compound; symmetry; theory; result
hexagonal Sn3Hf5S; P6_3/mcm; r2SCAN; ΔHf -0.76 eV per atom
orthorhombic MgSr2SbAs; Cmc2_1; r2SCAN+rVV10; "electron effective mass along [100] 0.16 m_e; electron effective mass along [001] 0.77 m_e; electron effective mass me* along the b direction 1.2 m_e"
rhombohedral AlYS3; R-3; r2SCAN; "principal component of the electric field gradient at the sulfur site -5.58 ×10²¹ V/m²; S quadrupolar asymmetry parameter ηQ 0.61; unsigned quadrupole coupling constant (QCC) of S 9.36 MHz; highest NQR transition frequency for S 4.96 MHz"
orthorhombic RuTa4C2; Cmcm; r2SCAN; ΔHf -0.57 eV per atom
monoclinic Ba2MnAs2O8; P2_1/c; r2SCAN+U; "effective mass of electrons at an angle of 12° to [10−1] 0.43 m_e; effective mass of electrons at an angle of 27° to the normal of the (100) plane 0.46 m_e; electron effective mass me* along the b direction 0.48 m_e"
TaPd3Pt4; I4/mmm; r2SCAN; ΔHf -0.44 eV per atom
triclinic Cs2As2Te5; P-1; r2SCAN+rVV10; ΔHf -0.44 eV per atom
Ag6Zn3Ga2; P-1; r2SCAN; average volume per atom 16.4 A^3/atom
hexagonal Bi2FeHf3Sc3; P-62m; r2SCAN; "per-atom electron population of the occupied Sc(3d) states 1.8; occupied Sc 3d band center relative to the Fermi level -1.54 eV; per-atom electron population of the occupied Hf(5d) states 3.1; occupied Hf 5d band center relative to the Fermi level -1.74 eV; per-atom electron population of the occupied Fe(3d) states 6.7; occupied Fe 3d band center relative to the Fermi level -2.54 eV"
Mg2CuAu5; Pbam; HSE06; computed band gap 0.00 eV
monoclinic C5H11CuNO7S; P2_1; r2SCAN+rVV10; "Pugh ratio (K/G) 3.04; longitudinal speed of sound 3.97 km s⁻¹; transverse speed of sound 1.90 km s⁻¹; average speed of sound 2.13 km s⁻¹; TD 306 K; κL,min 1.0 W/m·K"
tetragonal Mn6La2BaSi6; I4/mmm; r2SCAN; "largest magnetic moment from the spin density integrated over an atomic sphere 3.56 Bohr magnetons; energy difference E_non-AM − EAM between the most stable non-altermagnetic and altermagnetic orders -17 meV per magnetic atom"
BaCu3F9; Amm2; r2SCAN; "mean net atomic charge of Ba from Bader analysis 1.77 e; mean net atomic charge of Cu from Bader analysis 1.56 e; mean net atomic charge of F from Bader analysis -0.72 e"
Li2IrPtCd2In2; P-4m2; r2SCAN; average volume per atom 17.0 A^3/atom
Mg3CuGa12; P4/mmm; r2SCAN; "real permittivity ε′ at 633 nm -45; imaginary part of the dielectric constant at a wavelength of 633 nm 19"
Ca2CuWO6; P21/c; r2SCAN; "energy above the convex hull 50 meV/atom; cohesive energy of the solid 5.81 eV per atom; ρ 6.07 g cm⁻³; SOC-corrected formation energy -2.496 eV per atom"